DFT results

Ag₂AuS₆V₃ [P-62m]
functional: r2SCAN
mean Bader basin volume (Ag): 20.2 Å³
mean Bader basin volume (Au): 23.9 Å³
mean Bader basin volume (V): 9.2 Å³
mean Bader basin volume (S): 19.3 Å³

IrPtSc₂ [Fm-3m]
functional: r2SCAN
mean Bader basin volume (Sc): 9.8 Å³
mean Bader basin volume (Ir): 25.0 Å³
mean Bader basin volume (Pt): 24.1 Å³

Ca4MgZn3 [R-3m]
functional: r2SCAN
mean Bader basin volume (Ca): 16.2 Å³
mean Bader basin volume (Mg): 30.4 Å³
mean Bader basin volume (Zn): 37.5 Å³

K2TlRhF6 [Fm-3m]
functional: r2SCAN
mean Bader basin volume (K): 23.2 Å³
mean Bader basin volume (Tl): 25.5 Å³
mean Bader basin volume (Rh): 11.9 Å³
mean Bader basin volume (F): 16.7 Å³

C₁₃H₁₇N₅OS₂Zn [P-1]
functional: r2SCAN+rVV10
mean Bader basin volume (Zn): 10.4 Å³
mean Bader basin volume (C): 9.4 Å³
mean Bader basin volume (O): 15.7 Å³
mean Bader basin volume (N): 15.8 Å³
mean Bader basin volume (H): 6.0 Å³
mean Bader basin volume (S): 31.7 Å³

Ag₂Se₃Sn [Cmc2₁]
functional: r2SCAN+rVV10
mean Bader basin volume (Ag): 23.8 Å³
mean Bader basin volume (Sn): 22.0 Å³
mean Bader basin volume (Se): 31.6 Å³

Ga₉Pt₂Tm₃ [Immm]
functional: r2SCAN
mean Bader basin volume (Tm): 15.9 Å³
mean Bader basin volume (Pt): 23.0 Å³
mean Bader basin volume (Ga): 17.3 Å³

La₂Rh₅SnZn₂ [P4/mbm]
functional: r2SCAN
mean Bader basin volume (La): 19.4 Å³
mean Bader basin volume (Rh): 19.3 Å³
mean Bader basin volume (Zn): 11.7 Å³
mean Bader basin volume (Sn): 19.0 Å³

CuF₄Ni [Pc]
functional: r2SCAN+U
mean Bader basin volume (Cu): 8.8 Å³
mean Bader basin volume (Ni): 8.8 Å³
mean Bader basin volume (F): 12.2 Å³

CuPtZn₂ [Pmmn]
functional: r2SCAN
mean Bader basin volume (Pt): 19.6 Å³
mean Bader basin volume (Cu): 11.7 Å³
mean Bader basin volume (Zn): 11.2 Å³

Ge₂IrSc₃Zn₃ [P-62m]
functional: r2SCAN
mean Bader basin volume (Sc): 11.5 Å³
mean Bader basin volume (Ir): 25.1 Å³
mean Bader basin volume (Zn): 14.8 Å³
mean Bader basin volume (Ge): 25.4 Å³

Ag₅Ba₆Ga [Immm]
functional: r2SCAN
mean Bader basin volume (Ba): 30.2 Å³
mean Bader basin volume (Ag): 37.7 Å³
mean Bader basin volume (Ga): 39.1 Å³

FeGe₃Mn₂ [Cmmm]
functional: r2SCAN
mean Bader basin volume (Mn): 11.1 Å³
mean Bader basin volume (Fe): 11.6 Å³
mean Bader basin volume (Ge): 18.5 Å³

Pt₄Sc₅Zr [P4/mmm]
functional: r2SCAN
mean Bader basin volume (Sc): 10.9 Å³
mean Bader basin volume (Zr): 30.2 Å³
mean Bader basin volume (Pt): 26.1 Å³

IrAg2Sn8 [P-1]
functional: r2SCAN
mean Bader basin volume (Ir): 24.0 Å³
mean Bader basin volume (Ag): 23.2 Å³
mean Bader basin volume (Sn): 26.7 Å³

CoGa₂La [Cmmm]
functional: r2SCAN
mean Bader basin volume (La): 22.6 Å³
mean Bader basin volume (Co): 16.0 Å³
mean Bader basin volume (Ga): 20.6 Å³